Calculated properties

Q: What does LAK give for an In-for-Si substitution in Cd1 O5 Si1 Sn1 [C2/c, no. 15] (sublattice concentration 1/4)?
A: The net spin moment of the cell is 1 μB and the largest spin moment on one atom is 0.246 μB.

Q: What does DFT-PBEsol give for Mo substituting for Si in chalcopyrite MgSiP2 [I-42d] (1 in 16)?
A: The net spin moment of the cell is 2 μB and the largest spin moment on one atom is 1.023 μB.

Task: estimate the DFT (LDA) result for a neutral Sc vacancy in a sheet of Cl1 Sc1 Se1 (periodic cell with 36 atoms).
Answer: net spin moment of the cell 1 μB and largest spin moment on one atom 0.584 μB

Task: estimate the HISS result for Se substituting for O (next to 2 Mo) in La2Mo2O7 [I41/amd] (1 in 28).
Answer: net spin moment of the cell 16 μB and largest spin moment on one atom 1.380 μB

Q: What does WC give for O substituting for Cl (6-fold site) in Tl5Cl3Br2 [C2/m] (16.7% O)?
A: The net spin moment of the cell is 1 μB and the largest spin moment on one atom is 0.396 μB.

Task: estimate the AM05 result for a Co-for-Ca substitution in cubic CaSiO3 perovskite [Pm-3m, no. 221] (25% Co substitution).
Answer: net spin moment of the cell 3 μB

Q: What does DFT (LDA) give for a Zr-for-Sn substitution in O4 Sn2 Ti1 [P42/mbc, no. 135] (sublattice concentration 1/8) (remark: doubtful: the moment doesn't fit the electron count, so bands are partly filled on this k-mesh)?
A: The net spin moment of the cell is 1.026 μB and the largest spin moment on one atom is 0.385 μB.

Task: estimate the DFT-r2SCAN result for a Bi-for-Si substitution in O8 Si1 Ti3 [P2/m, no. 10] (sublattice concentration 1/4).
Answer: net spin moment of the cell 1 μB and largest spin moment on one atom 0.154 μB

Task: estimate the DFT-r2SCAN result for Sb substituting for Cd (site 1 of 2) in Cd2Zn5Te7 [R3m] (1 in 6) (remark: doubtful: the moment doesn't fit the electron count, so bands are partly filled on this k-mesh).
Answer: net spin moment of the cell 0.556 μB and largest spin moment on one atom 0.193 μB

Task: estimate the PBEsol+D3(BJ) result for a neutral Mg vacancy in As2 Cu1 Mg2 O8 [P-1, no. 2] (periodic cell with 26 atoms).
Answer: net spin moment of the cell 0.000 μB and largest spin moment on one atom 0.000 μB

Task: estimate the TASK result for a neutral Cs vacancy in Cs1 K1 O2 [C2/c, no. 15] (periodic cell with 32 atoms).
Answer: net spin moment of the cell 1 μB

Q: What does MS1 give for a Sc-for-Ta substitution in M-YTaO4 [C2/c, no. 15] (sublattice concentration 1/4)?
A: The net spin moment of the cell is 2 μB and the largest spin moment on one atom is 0.626 μB.